DFT results

[CeF₃(H₂O)₃](aq) ⇌ [CeF₃(OH)]⁻(aq) + 2 H₂O + H⁺(aq)
functional: r²SCAN-D4/SMD//B3LYP-D4 with no outer waters and a literature proton hydration energy
remark: the same calculation in ωB97M-V/SMD missed its lab check; the method's mean absolute error on like measurements is 4.0 log units; Ce's f orbital was held fixed, which can move it by several kJ/mol
pKa at 25 °C: 14.5

aqueous reaction H3PO4 + [Si(OH)3(OGa(OH)3)]⁻ → [P(O)(OH)2(OGa(OH)3)]⁻ + Si(OH)4, 1 M in pure H2O, no dissociation, no explicit solvent waters
functional: LC-ωPBE-D3(BJ)/SMD//B3LYP-D4
remark: checked against only a few measurements
Gibbs energy of reaction at 25 °C: -36.8 kJ/mol

Ti(C₆H₆)* on N/Ti-terminated TiN(100)
functional: RPBE//rev-vdW-DF2
remark: the same calculation in rev-vdW-DF2 missed its lab check
formation energy (against Ti(s), CH4(g) and H2(g)): 7.86 eV

bare W(110), ordered monolayer of the alcohol C8H18O (R-OH → RO* + ½ H2, R = octyl), 3.54 molecules per nm², 1 per cell
functional: rev-vdW-DF2
remark: this kind of calculation missed its lab check; such tilts were far too large
tilt of the tails from the surface normal: 53 degrees